DFT results

Task: estimate the DFT (LDA) result for CoN (F-43m) (-3% uniaxial strain along [110]) (remark: without LO-TO splitting).
Answer: ω_max(Γ) 677 1/cm

Task: estimate the DFT (r2SCAN) result for trigonal HfNbSi2C4 (P3m1) ((0001) biaxial strain, ε = -2.25%) (remark: without LO-TO splitting).
Answer: ω_max(Γ) 830 1/cm

Q: What does DFT (LDA) give for monoclinic CsZnInBr2Cl4 (C2)?
A: The CBM effective mass is 0.56 mₑ.

Task: estimate the DFT (r2SCAN) result for tetragonal Sr3CaH8 (I4/mmm) (remark: without LO-TO splitting).
Answer: ω_max(Γ) 1058 1/cm

Task: estimate the DFT (r2SCAN) result for hexagonal YAu2Ga3 (P6/mmm).
Answer: out-of-plane (c-axis) ρλ product 13.80 10⁻¹⁶ Ω m²

Q: What does DFT (r2SCAN) give for tetragonal MgGa2PbN4 (I-42m) (remark: doubtful)?
A: The orientation-averaged phonon thermal conductivity at room temperature for isotopically pure material is 52.97 W m⁻¹ K⁻¹.

Task: estimate the hybrid DFT (HSE06) result for rhombohedral SrPtCuZn (R3m).
Answer: calculated band gap E_g 0.00 eV

Task: estimate the DFT (r2SCAN) result for monoclinic PdCu2 (C2/m) (-1.2% strain applied along the [100] axis) (remark: without LO-TO splitting).
Answer: ω_max(Γ) 245 1/cm

Q: What does PET-OMAD-S (machine-learned potential) give for cubic HfAuAl (F-43m)?
A: The bulk modulus is 136 GPa.

Task: estimate the DFT (r2SCAN) result for monoclinic Sn3Zn2SeSTe3 (Cm).
Answer: CBM effective mass 0.41 mₑ

Task: estimate the hybrid DFT (HSE06) result for monoclinic Cd3In3P3Se2S (Cm) (under an applied pressure of 1 GPa).
Answer: largest Cd–ligand distance in the first coordination shell 2.656 Å and ΔV/V -1.577 %

Q: What does DFT (r2SCAN) give for TiMo2Si2C5 (R3m) (-1% biaxial strain in the (0001) plane)?
A: The lowest zone-center optical phonon frequency (negative if imaginary) is 52.74 1/cm.

Task: estimate the hybrid DFT (HSE06) result for monoclinic Ta4Ni5Ir3 (C2/m).
Answer: formation energy per atom -0.33 eV per atom

Q: What does SG4 give for orthorhombic Sr2IrPtGe6 (Amm2)?
A: The volume is 20.0 A^3/atom.

Task: estimate the DFT-PBEsol result for monoclinic Li2ZnSnSTe3 (Cm).
Answer: calculated minimum direct energy gap 0.371 eV

Q: What does HSEsol give for orthorhombic HfSc3Co2 (Fmm2)?
A: The lowest zone-center optical phonon frequency (negative if imaginary) is 109.4 1/cm.

Q: What does PET-OMAD-S (machine-learned potential) give for tetragonal HfZrTi2N4 (I4/mmm)?
A: The lowest zone-center optical phonon frequency (negative if imaginary) is 157.4 1/cm.

Q: What does r2SCAN+rVV10 give for ScZrIr2 (P4/mmm)?
A: The volume is 17.1 A^3/atom.

Q: What does OFR2 give for W2GaC (R3m)?
A: The volume is 12.9 A^3/atom.

Task: estimate the DFT-PBEsol result for cubic SrHfIrAl (F-43m).
Answer: CBM effective mass 0.76 mₑ

Task: estimate the HSEsol result for cubic Ir2AlGa (Fm-3m) (in the Ir2ZnGa lattice).
Answer: calculated band gap E_g 0.00 eV

Q: What does hybrid DFT (HSE06) give for MgYZn2Ga (I-4m2) (on the lattice of MgYZn2Pb)?
A: The D(E) averaged from about 0.2 eV below to about 0.2 eV above E_F is 0.456 states/eV per atom.

Task: estimate the PBEsol+DMFT result for hexagonal LuRu3B2 (P6/mmm).
Answer: maximum dynamically screened moment of a d shell in the paramagnetic state 0.112 μ_B, largest unscreened (instantaneous) d-shell local moment 1.508 μ_B and quasiparticle mass enhancement 1.180

Task: estimate the DFT (r2SCAN) result for Be4Se3O (P-43m) (-2% uniaxial strain along [110]).
Answer: ρ_calc 4.301 g/cc, average nearest-neighbor distance 1.933 Å, min. Se–1NN distance 2.193 Å, largest Se–ligand distance in the first coordination shell 2.216 Å and average transverse strain 0.395 %

Q: What does DFT-PBEsol give for tetragonal Ti3NbCN3 (P4mm)?
A: The elastic modulus C33 is 650.4 GPa, the elastic modulus C44 is 161.8 GPa, the isotropic Poisson ratio (VRH) is 0.229, the longitudinal acoustic velocity (polycrystalline average) is 9.591 km s⁻¹, the transverse elastic wave velocity in the polycrystal is 5.689 km s⁻¹ and the Debye temperature from elastic constants is 877.3 K.

Task: estimate the SevenNet-l3i5 (machine-learned potential) result for cubic Ag3SO4F (P-43m) (-1% strain applied along the [110] axis).
Answer: volume 14.6 A^3/atom

Q: What does r2SCAN+D3(BJ) give for tetragonal ZrTa3Ge4Te4 (I4mm)?
A: The formation energy per atom is -0.43 eV per atom.

Task: estimate the LAK result for rhombohedral Rb3YBr6 (R-3) (remark: doubtful: it includes the strain energy of another functional's geometry).
Answer: formation energy per atom -2.23 eV per atom

Task: estimate the DFT (LDA) result for trigonal TaTi2S5Se (P3m1).
Answer: formation energy per atom -1.24 eV per atom

Task: estimate the SOGGA result for monoclinic Cu2CdSnS2Se2 (C2) ((001) biaxial strain, ε = +1.5%).
Answer: strain energy per atom 2.400 meV per atom and ⟨σ_∥⟩ (tension positive) 1.229 GPa

Q: What does r2SCAN+D3(BJ)+SOC give for trigonal LaYCu2Ga2 (P-3m1)?
A: The D(E) averaged from about 0.2 eV below to about 0.2 eV above E_F is 0.658 states/eV per atom.

Task: estimate the DFT-PBEsol result for Cr3Si-type Nb3Rh (biaxially strained by +1.5% in the (001) plane, cell otherwise fixed).
Answer: D(E) averaged from about 0.2 eV below to about 0.2 eV above E_F 0.788 states/eV per atom, strain energy per atom 11.82 meV per atom and ⟨σ_∥⟩ (tension positive) 7.331 GPa